Compound; Symmetry; System; Method; Remark; Result
InBi; P4/nmm; -; r2SCAN+rVV10; doubtful; "N(EF) 0.215 states/eV per atom; ⟨vF⟩ 7.446 10⁵ m/s"
Mn; Im-3m; -; DFT (PBE); -; "N(EF) 2.072 states/eV per atom; ⟨vF⟩ 3.426 10⁵ m/s"
ZrPbS; P4/nmm, #129; ε_biax = -3% in the (001) plane; DFT (PBEsol); -; "N(EF) 0.414 states/eV per atom; E(ε) − E(0) 30.30 meV per atom; average in-plane normal stress (+ tensile, − compressive) -8.090 GPa"
CSi₂; C2/m, #12; -; DFT (PBEsol); -; N(EF) 0.196 states/eV per atom